DFT results

- ordered Mg0.5Zn0.5O(001) (space group #141), 6.5 Å slab: rigid-ion Morse (force field) surface energy 1.06 J/m²